DFT results

| Crystal | Symmetry | Case | Theory | Remark | Quadrupole coupling eQVzz/h of ¹¹⁵In [MHz] | Net spin on the atom (in its Voronoi cell) [electrons] |
|---|---|---|---|---|---|---|
| InGaZnO₄ | No. 10 | missing Zn atom (VZn), Ga and Zn ordered in rows, charge +1, spin 1/2, about C1 symmetry, nucleus: In with 6 O at 2.09 to 2.37 Å, 2.37 Å from the atom with the most spin | PBEsol on HSE06 geometries | the state is in doubt | 187 | 0.009 |